Calculated properties

Task: estimate the DD-RSH-CAM result for an Al atom occupying a Sn lattice site in Cd2SnSiO6 [R3, #146] (1-in-4 replacement).
Answer: net spin moment of the cell 1 μB and largest spin moment on one atom 0.205 μB

Q: What does PBEsol+DMFT give for a Mn atom occupying a Nb lattice site in cubic perovskite BaNbO3 [Pm-3m, #221] (x_Mn = 25%)?
A: The largest lasting moment of a d shell in the paramagnet is 4.803 μB and the largest instantaneous moment of a d shell is 4.823 μB.